Simulation summary

We ran r2SCAN+rVV10 on tetragonal Ba4ZrAs4 (P42/nmc, tetragonal) and found that its K/G is 2.40, its speed of longitudinal sound waves is 3.55 km s⁻¹, its S-wave velocity V_S is 1.84 km s⁻¹, its average acoustic velocity is 2.05 km s⁻¹, its θ_Debye is 187 K and its minimum lattice thermal conductivity is 0.37 W/m·K. We ran r2SCAN meta-GGA on rhombohedral LiYS2 (R-3m, rhombohedral) and found that its number of electrons in occupied 4d states per Y atom is 1.8, its number of electrons in occupied 3p states per S atom is 4.9 and its S 3p-band center vs. VBM (occupied states) is -1.76 eV. We ran r2SCAN meta-GGA on tetragonal TiTaNb2 (P4/mmm, tetragonal) and found that its ε_2^inter(0.5 eV) is 96, its ε_2^inter(0.75 eV) is 42, its ε_2^inter(1 eV) is 25, its ε_2^inter(1.25 eV) is 18, its ε_2^inter(1.5 eV) is 14 and its ε_2^inter(2 eV) is 9.7. When triclinic ZnGa6Sn (P-1, triclinic) is calculated with HSE06 hybrid DFT, the computed band gap is 0.00 eV. We ran r2SCAN+rVV10 on rhombohedral CsTlBr2 (R-3m, rhombohedral) and found that its average Bader charge of Cs is 0.83 e, its average Bader charge of Tl is 0.68 e and its average Bader charge of Br is -0.75 e. We ran r2SCAN meta-GGA on BaSiO3 (P212121) and found that its average Bader charge of Ba is 1.66 e, its average Bader charge of Si is 3.30 e and its average Bader charge of O is -1.65 e. When ScFeGa5 (P4/mmm) is calculated with r2SCAN meta-GGA, the elastic constant C11 is 179 GPa, the elastic constant C12 is 23.1 GPa, the elastic constant C13 is 65.8 GPa, the elastic constant C33 is 162 GPa, the elastic constant C44 is 61.6 GPa and the elastic constant C66 is 40.5 GPa. When D019 Co3Pt is calculated with r2SCAN meta-GGA, the average Bader charge of Co is 0.30 e and the average Bader charge of Pt is -0.91 e. We ran r2SCAN+U on monoclinic CeU2O7 (C2/m, monoclinic) and found that its average Bader charge of Ce is 2.42 e, its average Bader charge of U is 2.90 e and its average Bader charge of O is -1.18 e. When FeNiRuGe (F-43m) is calculated with r2SCAN meta-GGA, the unscreened Drude ħω_p is 5.02 eV, the lowest bulk plasmon energy is 19.79 eV, the fraction of incident sunlight absorbed by an opaque specimen is 46 %, the visible light transmittance of a 10 nm film is 17 % and the average interband ε₂ between 800 and 2500 nm is 16. When orthorhombic LaMgInTe3 (Cmcm, orthorhombic) is calculated with r2SCAN+rVV10, the E above hull is 130 meV atom⁻¹, the cohesive energy is 3.80 eV/atom, the volumetric mass density is 5.26 g/cm3 and the energy of formation including the spin-orbit interaction is -1.091 eV/atom. When L12 ZrIr3 (Pm-3m, cubic) is calculated with r2SCAN meta-GGA, the formation energy from the elements is -0.80 eV/atom. When monoclinic Sr2V(PO4)3 (C2/c, monoclinic) is calculated with r2SCAN meta-GGA, the n-type DOS effective mass is 9.8 mₑ, the N_c at 300 K is 7.7e+20 per cm³, the energy distance from the lowest conduction band to the next is 0.00 eV, the hole effective mass m_h* is 6.6 mₑ, the hole DOS effective mass is 9.2 mₑ and the VB effective density of states at 300 K is 7.1e+20 per cm³. When orthorhombic MoNiRh (Imm2, orthorhombic) is calculated with r2SCAN meta-GGA, the mean Bader atomic volume of molybdenum is 13.1 Å^3, the mean Bader atomic volume of nickel is 11.4 Å^3 and the mean Bader atomic volume of rhodium is 15.1 Å^3. When SbN2Te2 (C2/m) is calculated with r2SCAN+rVV10, the elastic constant C44 is 4.0 GPa, the elastic constant C55 is 1.9 GPa, the elastic constant C66 is 11.6 GPa, the elastic constant C15 is 1.1 GPa, the elastic constant C25 is -1.2 GPa and the elastic constant C35 is 0.2 GPa. We ran r2SCAN meta-GGA on orthorhombic Y5RhGa2 (Pbam, orthorhombic) and found that its density of electronic states at ε_F is 0.68 per eV per atom. We ran r2SCAN meta-GGA on tetragonal LaMg2Ni2 (I4/mmm, tetragonal) and found that its R at λ = 450 nm is 64 %, its R at λ = 550 nm is 59 %, its R at λ = 633 nm is 61 % and its R at λ = 650 nm is 61 %. When Ru2VGa (Fm-3m) is calculated with r2SCAN meta-GGA, the distance between the nearest ruthenium and gallium atoms is 2.59 Å and the distance between the nearest ruthenium and vanadium atoms is 2.59 Å. When monoclinic MgFeBr4 (C2/m, monoclinic) is calculated with r2SCAN+U+rVV10, the site-resolved magnetic moment (Fe) is 3.65 Bohr magnetons. We ran r2SCAN+rVV10 on tetragonal FeIn2Se4 (iron indium selenide) (I-42m, tetragonal) and found that its volume is 27.2 Å^3/atom. We ran r2SCAN meta-GGA on tetragonal CaNiCuAs2 (I-4m2, tetragonal) and found that its elastic constant C11 is 169 GPa, its elastic constant C12 is 43.6 GPa, its elastic constant C13 is 63.6 GPa, its elastic constant C33 is 125 GPa, its elastic constant C44 is 44.7 GPa and its elastic constant C66 is 24.5 GPa. When triclinic Tl2AcMnO6 (P1, triclinic) is calculated with r2SCAN meta-GGA, the formation energy from the elements is -1.73 eV/atom. We ran r2SCAN meta-GGA on tetragonal Ba3Zn2 (P4/mbm, tetragonal) and found that its number of interstitial electrons per formula unit is 0.16. We ran r2SCAN+rVV10 on tetragonal NaPbAcCl6 (P42nm, tetragonal) and found that its number of electrons in occupied 3p states per Cl atom is 5.5 and its Cl 3p-band center vs. VBM (occupied states) is -1.51 eV. When tetragonal ordered ZrIn0.8Al0.2 (P4/mmm, tetragonal) is calculated with r2SCAN meta-GGA, the ħω_p is 4.45 eV, the v_F,rms is 5.44 ×10⁵ m/s, the figure of merit ρ_0λ is 14.1 ×10⁻¹⁶ Ω m², the plasma frequency along the direction where it is lowest is 2.52 eV, the ω_p,max is 5.16 eV and the ρλ product along the best axis is 10.4 ×10⁻¹⁶ Ω m². When tetragonal Pd2Cu5Au (I4/mmm, tetragonal) is calculated with r2SCAN meta-GGA, the mean Bader atomic volume of palladium is 15.7 Å^3, the mean Bader atomic volume of copper is 11.4 Å^3 and the mean Bader atomic volume of gold is 17.2 Å^3. We ran r2SCAN meta-GGA on EuMn2GeN (Cmcm) and found that its volume is 15.9 Å^3/atom. When monoclinic ordered La2Sn0.5Ge0.5 (P21/m, monoclinic) is calculated with r2SCAN meta-GGA, the distance between the nearest lanthanum and germanium atoms is 3.02 Å, the distance between nearest lanthanum atoms is 3.15 Å and the distance between the nearest lanthanum and tin atoms is 3.31 Å. When monoclinic Ag3Ge4Te8 (C2/m, monoclinic) is calculated with r2SCAN+rVV10, the average Bader charge of Ag is 0.17 e, the average Bader charge of Ge is 0.42 e and the average Bader charge of Te is -0.28 e. When rhombohedral NaPuTe2 (R-3m, rhombohedral) is calculated with r2SCAN+rVV10, the site-resolved magnetic moment (Pu) is 4.96 Bohr magnetons and the site-resolved magnetic moment (Te) is -0.08 Bohr magnetons. When orthorhombic Sr2GaSn3 (Pmm2, orthorhombic) is calculated with r2SCAN meta-GGA, the ε_2^inter(0.5 eV) is 44, the ε_2^inter(0.75 eV) is 29, the ε_2^inter(1 eV) is 16, the ε_2^inter(1.25 eV) is 13, the ε_2^inter(1.5 eV) is 13 and the ε_2^inter(2 eV) is 16. When tetragonal RbCaFe4As4 (P4/mmm, tetragonal) is calculated with r2SCAN meta-GGA, the total magnetic moment per atom is 0.00 Bohr magnetons per atom.